Calculated properties

Task: estimate the HSE06 result for ScNi2In (Fm-3m).
Answer: density of states N(E) averaged over approximately E_F ± 0.4 eV 0.463 states/eV per atom

Task: estimate the PBEsol+D3(BJ) result for a neutral Au-on-Bi antisite defect in CaAuBi (R-3m, no. 166) (periodic cell with 24 atoms).
Answer: density of states N(E) averaged over approximately E_F ± 0.4 eV 0.222 states/eV per atom

Task: estimate the r2SCAN result for Sr2ZrAlO6 (Fm-3m, no. 225).
Answer: density of states N(E) averaged over approximately E_F ± 0.4 eV 0.474 states/eV per atom

Task: estimate the vdW-DF3-opt1 result for BaIn4Ga3 (P4/mmm, no. 123).
Answer: density of states N(E) averaged over approximately E_F ± 0.4 eV 0.354 states/eV per atom

Task: estimate the BEEF-vdW result for La5AuSn2 (Pbam, no. 55).
Answer: density of states N(E) averaged over approximately E_F ± 0.4 eV 1.136 states/eV per atom

Q: What does HSE06 give for Zr8N3O2 (C2/m, no. 12)?
A: The density of states N(E) averaged over approximately E_F ± 0.4 eV is 0.373 states/eV per atom.

Q: What does WC give for Nb2ZnAl3 (P63/mmc, no. 194)?
A: The density of states N(E) averaged over approximately E_F ± 0.4 eV is 0.396 states/eV per atom.

Task: estimate the PBEsol result for Zr substituting for W (site 2 of 3) in W3MoCrN5 (P3m1) (1 in 12).
Answer: density of states N(E) averaged over approximately E_F ± 0.4 eV 0.598 states/eV per atom

Q: What does r2SCAN+SOC give for a neutral Te interstitial in Ag5BiTe6 (C2/m) (36-atom cell)?
A: The density of states N(E) averaged over approximately E_F ± 0.4 eV is 0.463 states/eV per atom.

Q: What does optB88-vdW give for a neutral Li interstitial in Ti2WMoTe8 (Pmm2) (24-atom cell)?
A: The density of states N(E) averaged over approximately E_F ± 0.4 eV is 0.609 states/eV per atom.

Task: estimate the rev-vdW-DF2 result for Y6BSe3S2 (C2/m).
Answer: density of states N(E) averaged over approximately E_F ± 0.4 eV 0.347 states/eV per atom

Task: estimate the r2SCAN+SOC result for a neutral Zr-on-Zn antisite defect in ZrMoZn4 (F-43m, no. 216) (periodic cell with 24 atoms) (remark: doubtful: the average over energy may be far from the value at the Fermi level itself, and can even change the other way).
Answer: density of states N(E) averaged over approximately E_F ± 0.4 eV 0.532 states/eV per atom

Q: What does rVV10 give for a neutral missing W atom (site 1 of 3) in W3VS4Se4 (Cm, no. 8) (periodic cell with 24 atoms)?
A: The density of states N(E) averaged over approximately E_F ± 0.4 eV is 0.489 states/eV per atom.

Task: estimate the r2SCAN result for substitutional Cu on the Si site in Pt2Si (I4/mmm, no. 139) (1 of 8 replaced) (remark: doubtful: the cell's symmetry or starting geometry may have kept it from a lower structure).
Answer: density of states N(E) averaged over approximately E_F ± 0.4 eV 0.258 states/eV per atom

Task: estimate the r2SCAN result for Pb4Sb2O (I4mm, no. 107).
Answer: density of states N(E) averaged over approximately E_F ± 0.4 eV 0.172 states/eV per atom

Task: estimate the rev-vdW-DF2 result for substitutional B on the N site (site 1 of 2) in Hf4CN2 (I-4m2, no. 119) (1 of 10 replaced).
Answer: density of states N(E) averaged over approximately E_F ± 0.4 eV 0.468 states/eV per atom